formula	symmetry	functional	result
PdRh2Se4	C2/m	r2SCAN meta-GGA	ε2^inter(3 eV) 11; ε2^inter(5 eV) 6.0
K3Ta3O6(BO3)2	P-62m	r2SCAN meta-GGA	n(K 3p) per atom summed over filled states 6.0; barycentre of the filled part of the K 3p band referenced to the valence band edge Ev -11.40 eV; n(Ta 5d) per atom summed over filled states 2.3; barycentre of the filled part of the Ta 5d band referenced to the valence band edge Ev -3.72 eV; n(B 2p) per atom summed over filled states 1.1; barycentre of the filled part of the B 2p band referenced to the valence band edge Ev -4.47 eV